Calculated properties

one C atom replacing Si in the vicinity of the SiO2/4H-SiC(11-20) interface, interface 1, depth 0.9 Å on the 4H-SiC side by TASK (remark: one site in one model; the same calculation in HSE06 missed its lab check) → thermodynamic charge-state transition energy (0/-1) measured from the valence band top of 4H-SiC 2.62 eV